## reaction Ta((CH3)3CNH)(NH)* → Ta((CH3)3CN)(NH)* + H* on N-terminated ε-TaN(10-11)
RPBE//rev-vdW-DF2 results
remark: this method puts whole depositions too far uphill
surface reaction energy ΔE, each adsorbate in its own cell: -0.72 eV

## 180° domain boundary on (101̄0) in wurtzite LiI, (10-10) inversion domain boundary, IDB* structure, εxx = εyy = +3% with z ∥ c
r2SCAN+rVV10 results
remark: not checked against measurements
DW energy: 19.7 mJ/m²
domain-wall migration barrier per unit area: 41.2 mJ/m²
field needed to eliminate the energy barrier to moving the whole wall at 0 K: 9.4 MV/cm
ΔP (across the wall): 39.7 μC cm⁻²

## monoclinic (P21/c) HfO2 with Ba on 3.12% of the cation sites and compensating vacancies on 1.56% of the O sites, clamped to the polar phase's (111) plane at 0% biaxial strain, in its own lowest orientation, one quasi-random Hf31BaO63 cell
GGA-PBEsol results
remark: not checked against measurements
mean static k value at fixed strain: 24.7
εr,⊥ (static, clamped), long axis ~55° and twofold axis ~55° to the film's normal, normal within its acute angle: 20.7
direction-averaged optical permittivity: 4.91
smallest eigenvalue of the static εr tensor at zero strain change: 16.7
intermediate principal static dielectric constant (strain-clamped): 22.8
largest principal static εr at constant strain: 34.6

## a-SiO₂ with an OH site density of 4.1 sites/nm², reaction O-H* + Hf(MeCp)2Me(OMe) → O-Hf(MeCp)2Me* + MeOH (Hf(MeCp)2Me(OMe) = methoxo(methyl)bis(methylcyclopentadienyl)hafnium) at a full inhibitor layer of acetic acid (bound by AcOH + OH* → C2H3O2* + H2O; 3.4 per nm²), less one molecule per cell,, supercell area of 1.45 nm²
ωB97M-V//r2SCAN+rVV10 results
remark: not checked against measurements; one patch of a glass that a learned potential made; the slab has a lower form
TS energy relative to separated reactants: -0.22 eV
activation energy from the adsorbed state: 0.93 eV
shift of the transition-state energy by the inhibitor, inhibited less uninhibited surface, each at its best site: 0.70 eV
reaction energy to the adsorbed products, relative to the separated reactants: -0.54 eV
energy of the separated products relative to the separated reactants: -0.63 eV

## zincite (ZnO), substitutional nitrogen on the oxygen site paired with a vacancy on the zinc sublattice, charge +1, spin 1, about C1 symmetry, nucleus: O with 4 Zn at 1.93 to 1.99 Å, 3.38 Å from the atom with the most spin
HSE results
¹⁷O isotropic hyperfine coupling constant: -3.21 MHz
¹⁷O anisotropic hfi parameter (A∥ − a)/2: -1.22 MHz
¹⁷O quadrupole coupling constant: -0.67 MHz
η_EFG: 0.63
Voronoi spin population of the atom: 0.013 electrons
Ns↑ − Ns↓ in the atom's PAW sphere: 0.001 electrons

## bare copper(111), reaction [C2H3O2]* + Ru(dmbd)(CO)3 → [C2H3O2]Ru(dmbd)(CO)2* + CO (Ru(dmbd)(CO)3 = tricarbonyl(2,3-dimethylbutadiene)ruthenium) at a full inhibitor layer of acetic acid (bound by AcOH → C2H3O2* + ½ H2; 6.7 per nm²), lateral cell area 1.48 nm², under 10 Pa of gas
transition-state theory on rev-vdW-DF2//r2SCAN+rVV10 results
remark: not checked against measurements; an unconfirmed saddle; with estimated vibrations
common logarithm of the net per-site reaction rate in s⁻¹ at 150 °C, competition from other reactions ignored: -23.6
common logarithm of the net per-site reaction rate in s⁻¹ at 250 °C, competition from other reactions ignored: -19.7
common logarithm of the net per-site reaction rate in s⁻¹ at 350 °C, competition from other reactions ignored: -17.1

## surface reaction RuO₃(OH)_ads → RuO₄_ads + H_ads on single-crystal Ru(101̄5)
optB88-vdW//rev-vdW-DF2 results
remark: this method puts whole depositions too far uphill
surface reaction energy ΔE, each adsorbate in its own cell: -0.10 eV

## bare molybdenum(110), reaction MoO2Cl2 → MoO2Cl* + Cl* at a full inhibitor layer of pyrrole (bound by pyrrole → C4H4N* + ½ H2; 4.6 per nm²), lateral cell area 1.54 nm², under 10 Pa of gas
transition-state theory on rev-vdW-DF2//r2SCAN+rVV10 results
remark: not checked against measurements; from a constrained structure, not a true saddle; the adsorbed precursor is ionized, so this holds only at about one per cell; the inhibitors move aside, over an unknown barrier; the top may be a constrained point on the way into the layer; with estimated vibrations
log k (base 10, k in s⁻¹) for the surface reaction from the adsorbed state at 400 °C: 9.6